Computed values

Within B3LYP-D4/C-PCM, the first transition state in the aqueous cleavage of the Ge-Si bond of Ge(OH)3-SiH3 (a cluster model of SiGe) by F⁻ with NH4⁺ (3 further explicit waters, etchant at 1 mol/L, its parts already together, associative path; at this point: Ge-F forms) is found to have an interatomic distance r(Ge-Si) for the bond to the departing group of 2.379 Å, an imaginary frequency magnitude of 51 cm⁻¹, a length of the partially formed Ge-F bond of 2.521 Å and an entering group–reaction centre–leaving group angle of 75 degrees.
Within B3LYP-D4/C-PCM, the second intermediate in the aqueous oxidation of the Ge-Si bond of Ge(OH)2-Si on an edge of a ten-atom cage cut from silicon and capped with H, as on a (100) face, with Si elsewhere (a cluster model of SiGe) by H2O2 (3 further explicit waters, etchant at 1 mol/L, multistep oxidation; at this point: with the bond broken and nothing in its place) is found to have an interatomic distance r(Ge-Si) for the bond to the departing group of 3.223 Å.
the second transition state in the aqueous oxidation of the Ge-Si bond of GeH(OH)2-SiH3 (a cluster model of SiGe) by H2O2 with NH3 (3 further explicit waters, etchant at 1 mol/L, its parts already together, multistep oxidation; at this point: Ge-O forms, Ge-Si breaks, O-O breaks and 2 H transfers) was studied in B3LYP-D4/C-PCM, where its interatomic distance r(Ge-Si) for the bond to the departing group equals 2.742 Å, its imaginary frequency magnitude equals 278 cm⁻¹, its length of the partially formed Ge-O bond equals 2.614 Å and its entering group–reaction centre–leaving group angle equals 38 degrees.
Within B3LYP-D4/C-PCM, the second intermediate in the aqueous cleavage of the Ge-Si bond of Ge(SiH3)2(OH)-SiH3 (a cluster model of SiGe) by water (helped by NH3) (3 further explicit waters, etchant at 1 mol/L, associative path; at this point: with the bond broken and a new group on the center) is found to have an interatomic distance r(Ge-Si) for the bond to the departing group of 4.255 Å.